{"formula": "Ce2ZrN3", "sg": "Immm", "xc": "r2SCAN", "density [g/cm³]": 7.83, "energy above the convex hull of competing phases [meV/atom]": 51, "cohesion energy [eV atom⁻¹]": 6.42, "Fermi-level density of states [per eV per atom]": 0.71}
{"formula": "La4TiN5", "sg": "I4", "xc": "r2SCAN", "density [g/cm³]": 6.67, "energy above the convex hull of competing phases [meV/atom]": 102, "cohesion energy [eV atom⁻¹]": 5.95, "Fermi-level density of states [per eV per atom]": 0.22}
{"formula": "HfTi2O", "sg": "Cmmm", "xc": "r2SCAN", "density [g/cm³]": 8.31, "energy above the convex hull of competing phases [meV/atom]": -45, "cohesion energy [eV atom⁻¹]": 6.20, "Fermi-level density of states [per eV per atom]": 0.48}
{"formula": "Sr3Zr2O7", "sg": "I4/mmm", "xc": "r2SCAN+rVV10", "density [g/cm³]": 5.20, "cohesion energy [eV atom⁻¹]": 6.66}
{"formula": "ZrNiGe", "sg": "P-62m", "xc": "r2SCAN", "density [g/cm³]": 7.91, "energy above the convex hull of competing phases [meV/atom]": 157, "cohesion energy [eV atom⁻¹]": 5.44, "Fermi-level density of states [per eV per atom]": 0.24}
{"formula": "Sr2RhZn", "sg": "R3m", "xc": "r2SCAN+rVV10", "density [g/cm³]": 4.48, "energy above the convex hull of competing phases [meV/atom]": -43, "cohesion energy [eV atom⁻¹]": 3.19, "Fermi-level density of states [per eV per atom]": 0.79}
{"formula": "Ge3O5(O2)", "sg": "P1", "case": "spin-unpolarized", "xc": "r2SCAN", "density [g/cm³]": 3.94, "cohesion energy [eV atom⁻¹]": 4.58}
{"formula": "TiV2O4", "sg": "Fd-3m", "xc": "r2SCAN+U+rVV10", "density [g/cm³]": 4.63, "energy above the convex hull of competing phases [meV/atom]": 7}
{"formula": "HgZn3Te4", "sg": "I-42m", "xc": "r2SCAN+rVV10", "density [g/cm³]": 6.36, "energy above the convex hull of competing phases [meV/atom]": 5, "cohesion energy [eV atom⁻¹]": 2.41}
{"formula": "calcium ferrite-type NaTi2O4", "xc": "r2SCAN", "density [g/cm³]": 4.16, "energy above the convex hull of competing phases [meV/atom]": -22, "cohesion energy [eV atom⁻¹]": 6.14, "Fermi-level density of states [per eV per atom]": 0.28}
{"formula": "Sc2W3Ge4", "sg": "Pnma", "xc": "r2SCAN", "density [g/cm³]": 10.46, "cohesion energy [eV atom⁻¹]": 5.65, "Fermi-level density of states [per eV per atom]": 0.37}
{"formula": "LaTa2N4", "sg": "Cmcm", "xc": "r2SCAN", "density [g/cm³]": 10.63, "energy above the convex hull of competing phases [meV/atom]": 2, "cohesion energy [eV atom⁻¹]": 7.02, "Fermi-level density of states [per eV per atom]": 0.18}